formula & symmetry & case & method & remark & result \\
\hline
La3FeAl2O9 & Cmmm & +4.5% biaxial strain in the (001) plane, other dimensions held & PBEsol & - & net magnetic moment 0.27 μB per atom \\
Mg₂Cd₂CaZnO₆ & Cm & - & LDA & doubtful & hole mass (harmonic mean over directions) 2.487 m_e \\